Computed values

LAK on r2SCAN geometries predicts that an O atom (bonded to 2 In and 2 Ga; 2.97 Å from the defect) at an O vacancy holding one H (charge -1; as H on metal; the missing O was bonded to 1 In, 1 Ga and 1 Zn; nearest metals Ga at 1.8 Å, Zn at 2.1 Å, In at 2.6 Å, Zn at 2.7 Å and Zn at 3.3 Å) in a-InGaZnO4 (remark: such values missed their lab check; a learned potential made the glass; it may ionize in a larger cell; metals trap two of the electrons, and in HSE06 such forms are almost never as stable as charge +1; includes a lasting rearrangement of the glass) has a ¹⁷O QCC (C_Q) of 2.63 MHz.
r2SCAN meta-GGA gives an O atom (bonded to 3 In and 1 Zn; 2.85 Å from the defect) at interstitial H (charge -1; as H on metal; nearest metals Zn at 1.9 Å, In at 2.0 Å, In at 2.2 Å, Zn at 3.2 Å and Ga at 3.3 Å) in a-InGaZnO (In:Ga:Zn = 5:1:6) (remark: such values missed their lab check; a learned potential made the glass; usually not the lowest form at this charge) a ¹⁷O QCC (C_Q) of 2.61 MHz and an EFG asymmetry parameter η of 0.47.
HSE06 on r2SCAN geometries gives an O atom (bonded to 2 In and 2 Zn; 2.77 Å from the defect) at interstitial H (charge -1; as H on metal; nearest metals In at 1.9 Å, In at 1.9 Å, In at 3.1 Å, Zn at 3.1 Å and Zn at 3.2 Å) in non-crystalline In-Zn oxide of metal composition In:Zn = 1:2 (remark: such values missed their lab check; a learned potential made the glass; usually not the lowest form at this charge) a ¹⁷O QCC (C_Q) of 2.90 MHz.
LAK on r2SCAN geometries predicts that an O atom (bonded to 3 In; 2.97 Å from the defect) at an O vacancy (charge +2; the missing O was bonded to 3 In and 1 Zn; nearest metals In at 2.3 Å, In at 2.3 Å, Zn at 2.6 Å, In at 2.6 Å and In at 3.7 Å) in amorphous In-Ga-Zn oxide (In:Ga:Zn = 5:1:3) (remark: such values missed their lab check; a learned potential made the glass) has a ¹⁷O QCC (C_Q) of 4.83 MHz.
LAK on r2SCAN geometries predicts that an O atom (bonded to 3 In; 2.56 Å from the defect) at interstitial H (charge +1; as a hydroxyl; nearest metals In at 2.6 Å, In at 2.6 Å, In at 2.8 Å, In at 2.8 Å and In at 3.5 Å) in a-In2O3 (remark: such values missed their lab check; a learned potential made the glass) has a ¹⁷O QCC (C_Q) of 4.24 MHz.
LAK on r2SCAN geometries predicts that an O atom (bonded to 2 In and 2 Zn; 2.39 Å from the defect) at an O vacancy holding one H (charge +1; as H on metal; the missing O was bonded to 3 In and 1 Zn; nearest metals In at 2.0 Å, In at 2.3 Å, In at 2.5 Å, Zn at 2.6 Å and Zn at 2.6 Å) in non-crystalline In-Zn oxide of metal composition In:Zn = 1:1 (remark: such values missed their lab check; a learned potential made the glass) has a ¹⁷O QCC (C_Q) of 1.15 MHz.
HSE06 on r2SCAN geometries predicts that an O atom (bonded to 1 In and 3 Zn; 3.57 Å from the defect) at interstitial H (charge -1; as a hydroxyl; nearest metals In at 2.5 Å, Zn at 2.7 Å, Zn at 2.7 Å, Zn at 2.7 Å and Zn at 2.7 Å) in a-InGaZnO (In:Ga:Zn = 1:1:4) (remark: such values missed their lab check; a learned potential made the glass; metals trap two of the electrons, and in HSE06 such forms are almost never as stable as charge +1; includes a lasting rearrangement of the glass; the sign means little, as η is near 1) has a ¹⁷O QCC (C_Q) of 1.25 MHz.
r2SCAN meta-GGA gives an O atom (neighbours Ga at 1.87 Å (which has 4 O), Ga at 1.91 Å (4 O), Ga at 1.93 Å (5 O); 2.3 Å from the defect) at an O vacancy (charge +2; the missing O was bonded to 3 Ga; nearest metals Ga at 2.0 Å, Ga at 2.1 Å, Ga at 2.7 Å, Ga at 3.0 Å and Ga at 3.0 Å) in a-Ga2O3 (remark: such values missed their lab check; a learned potential made the glass) a ¹⁷O QCC (C_Q) of 6.57 MHz and an EFG asymmetry parameter η of 0.19.
HSE06 on r2SCAN geometries predicts that an O atom (bonded to 1 Ga and 2 Zn; 2.97 Å from the defect) (the higher in coupling of 2 such) at an O vacancy holding one H (charge +1; as H on metal; the missing O was bonded to 2 Ga and 2 Zn; nearest metals Zn at 1.8 Å, Zn at 2.0 Å, Ga at 2.5 Å, Zn at 3.0 Å and Ga at 3.0 Å) in non-crystalline Ga-Zn oxide of metal composition Ga:Zn = 1:1 (remark: such values missed their lab check; a learned potential made the glass) has a ¹⁷O QCC (C_Q) of 5.76 MHz.
r2SCAN meta-GGA gives an O atom (bonded to 2 In and 1 Ga; 3.56 Å from the defect) at an O vacancy (charge 0; the missing O was bonded to 2 In and 1 Ga; nearest metals Ga at 1.6 Å, In at 2.0 Å, In at 2.6 Å, In at 2.9 Å and In at 3.7 Å) in amorphous In-Ga oxide (In:Ga = 3:1) (remark: such values missed their lab check; a learned potential made the glass) a ¹⁷O QCC (C_Q) of 5.43 MHz and an EFG asymmetry parameter η of 0.38.
HSE06 on r2SCAN geometries predicts that an O atom (bonded to 2 Ga and 1 Zn; 2.89 Å from the defect) at interstitial H (charge -1; as H on metal; nearest metals Ga at 1.6 Å, Ga at 2.1 Å, Ga at 2.9 Å, Zn at 3.1 Å and Zn at 3.2 Å) in amorphous Ga-Zn oxide (Ga:Zn = 2:1) (remark: such values missed their lab check; a learned potential made the glass; usually not the lowest form at this charge; includes a lasting rearrangement of the glass; the sign means little, as η is near 1) has a ¹⁷O QCC (C_Q) of -4.36 MHz.
HSE06 on r2SCAN geometries predicts that an O atom (bonded to 1 In and 3 Zn; to 4 Zn without the defect; 3.83 Å from the defect) at an O vacancy holding two H (charge +2; as one H on metal and a hydroxyl; the missing O was bonded to 1 Ga and 3 Zn; nearest metals Ga at 1.8 Å, Zn at 2.1 Å, Zn at 2.3 Å, Zn at 2.8 Å and Zn at 3.3 Å) in a-InGaZnO (In:Ga:Zn = 1:3:6) (remark: such values missed their lab check; a learned potential made the glass; the structure isn't a minimum in HSE06; the sign means little, as η is near 1) has a ¹⁷O QCC (C_Q) of 2.18 MHz.
r2SCAN meta-GGA predicts that an O atom (bonded to 3 In; 3.34 Å from the defect) at an O vacancy holding one H (charge -1; as H on metal; the missing O was bonded to 3 In; nearest metals In at 1.5 Å, In at 2.1 Å, In at 2.4 Å, Zn at 2.4 Å and In at 3.6 Å) in non-crystalline In-Zn oxide of metal composition In:Zn = 2:1 (remark: such values missed their lab check; a learned potential made the glass; it may ionize in a larger cell; metals trap two of the electrons, and in HSE06 such forms are almost never as stable as charge +1; includes a lasting rearrangement of the glass) has a ¹⁷O QCC (C_Q) of 3.85 MHz and an EFG asymmetry parameter η of 0.55.
r2SCAN meta-GGA predicts that an O atom (bonded to 4 In; 2.74 Å from the defect) at an O vacancy holding two H (charge 0; as two H on metals; the missing O was bonded to 3 In and 1 Zn; nearest metals In at 2.1 Å, In at 2.1 Å, In at 2.1 Å, In at 3.3 Å and In at 3.8 Å) in amorphous In-Ga-Zn oxide (In:Ga:Zn = 4:1:1) (remark: such values missed their lab check; a learned potential made the glass; includes a lasting rearrangement of the glass) has a ¹⁷O QCC (C_Q) of 1.37 MHz and an EFG asymmetry parameter η of 0.60.
r2SCAN meta-GGA predicts that an O atom (bonded to 3 In and 1 Zn; 2.86 Å from the defect) at interstitial H (charge -1; as H on metal; nearest metals In at 1.8 Å, Ga at 2.2 Å, Zn at 2.3 Å, In at 3.1 Å and In at 3.3 Å) in amorphous In-Ga-Zn oxide (In:Ga:Zn = 3:1:2) (remark: such values missed their lab check; a learned potential made the glass; usually not the lowest form at this charge) has a ¹⁷O QCC (C_Q) of 2.32 MHz and an EFG asymmetry parameter η of 0.05.
HSE06 on r2SCAN geometries gives an O atom (bonded to 1 In and 3 Zn at 1.92 to 2.13 Å) (the higher in coupling of 2 such) in non-crystalline In-Zn oxide of metal composition In:Zn = 1:5 (defect-free, quenched sample 2) (remark: such values missed their lab check; a learned potential made the glass) a ¹⁷O QCC (C_Q) of 2.86 MHz.